compound; symmetry; functional; result
Ta2PtTe6; C2/m; r²SCAN+rVV10; "number of electrons in occupied 5p states per Te atom 4.2; DOS-weighted average of E − EF over occupied Te 5p states -2.96 eV"
C11H10CrO3; P21/m; r²SCAN+rVV10; "number of electrons in occupied 2p states per O atom 4.5; centre of gravity of the occupied O 2p states with respect to the top of the valence band -6.00 eV"
HfNiPdZn; F-43m; r²SCAN; "number of electrons in occupied 5d states per Hf atom 3.2; DOS-weighted average of E − EF over occupied Hf 5d states -2.91 eV; number of electrons in occupied 3d states per Ni atom 8.9; DOS-weighted average of E − EF over occupied Ni 3d states -1.96 eV; number of electrons in occupied 4d states per Pd atom 9.2; DOS-weighted average of E − EF over occupied Pd 4d states -4.04 eV"
GeMoO4; I41md; r²SCAN+U; "number of electrons in occupied 4s states per Ge atom 0.6; centre of gravity of the occupied Ge 4s states with respect to the top of the valence band -9.08 eV; number of electrons in occupied 4p states per Ge atom 0.9; centre of gravity of the occupied Ge 4p states with respect to the top of the valence band -6.33 eV; number of electrons in occupied 4d states per Mo atom 3.7; centre of gravity of the occupied Mo 4d states with respect to the top of the valence band -4.02 eV"
Sc3Rh2In4; P-6; r²SCAN; "number of electrons in occupied 5p states per In atom 2.3; DOS-weighted average of E − EF over occupied In 5p states -2.78 eV"
YRuIrSi2; I-4m2; r²SCAN; "number of electrons in occupied 4d states per Y atom 2.0; DOS-weighted average of E − EF over occupied Y 4d states -2.94 eV; number of electrons in occupied 4d states per Ru atom 7.6; DOS-weighted average of E − EF over occupied Ru 4d states -2.69 eV; number of electrons in occupied 5d states per Ir atom 8.1; DOS-weighted average of E − EF over occupied Ir 5d states -3.59 eV"
CuIrTe4; C2/m; r²SCAN+rVV10; "number of electrons in occupied 3d states per Cu atom 9.7; DOS-weighted average of E − EF over occupied Cu 3d states -3.21 eV; number of electrons in occupied 5d states per Ir atom 8.1; DOS-weighted average of E − EF over occupied Ir 5d states -2.97 eV; number of electrons in occupied 5s states per Te atom 1.9; DOS-weighted average of E − EF over occupied Te 5s states -11.72 eV"
PdGeF6; R-3; r²SCAN; "number of electrons in occupied 2p states per F atom 5.6; centre of gravity of the occupied F 2p states with respect to the top of the valence band -3.43 eV"
C10H24ClGaN2O2; P-1; r²SCAN+rVV10; "number of electrons in occupied 4p states per Ga atom 0.9; centre of gravity of the occupied Ga 4p states with respect to the top of the valence band -3.43 eV; number of electrons in occupied 2p states per C atom 3.0; centre of gravity of the occupied C 2p states with respect to the top of the valence band -4.97 eV; number of electrons in occupied 2p states per O atom 4.8; centre of gravity of the occupied O 2p states with respect to the top of the valence band -2.33 eV"
KV2(P2O7)2; P-1; r²SCAN+U; "number of electrons in occupied 3p states per K atom 6.0; DOS-weighted average of E − EF over occupied K 3p states -12.65 eV; number of electrons in occupied 3d states per V atom 2.9; DOS-weighted average of E − EF over occupied V 3d states -3.36 eV; number of electrons in occupied 3p states per P atom 1.1; DOS-weighted average of E − EF over occupied P 3p states -7.05 eV"
Pb6(BAs4O16)(AsO4); P-4; r²SCAN; "number of electrons in occupied 4s states per As atom 0.5; centre of gravity of the occupied As 4s states with respect to the top of the valence band -8.64 eV; number of electrons in occupied 4p states per As atom 1.2; centre of gravity of the occupied As 4p states with respect to the top of the valence band -4.85 eV; number of electrons in occupied 2p states per O atom 4.9; centre of gravity of the occupied O 2p states with respect to the top of the valence band -2.70 eV"
RbKPtC2; P3m1; r²SCAN; "number of electrons in occupied 4p states per Rb atom 6.0; centre of gravity of the occupied Rb 4p states with respect to the top of the valence band -11.56 eV; number of electrons in occupied 3p states per K atom 6.0; centre of gravity of the occupied K 3p states with respect to the top of the valence band -14.59 eV; number of electrons in occupied 5d states per Pt atom 9.1; centre of gravity of the occupied Pt 5d states with respect to the top of the valence band -1.99 eV"